First-principles data

SiMe3(OEt) adsorbed on amorphous SiO2 with 2.1 OSiMe3 and 2.1 OH per nm², molecular adsorbate, areal density 0.69 nm⁻² / HSE06-D3//r²SCAN+rVV10 (remark: not checked against measurements; one small patch, and a learned potential made the glass; the surface is metastable, as it has a lower form) / binding energy to the surface (negative if bound) -1.12 eV
Si(100)-(2×1) with one OH and one H on each dimer (OH all on the same side of the row) and adsorbed MoO₂Cl₂, molecular adsorbate, areal density 0.85 nm⁻² / HSE06-D3//r²SCAN+rVV10 (remark: not checked against measurements; at best metastable, as a reacted form is lower in r2SCAN+rVV10) / binding energy to the surface (negative if bound) -1.05 eV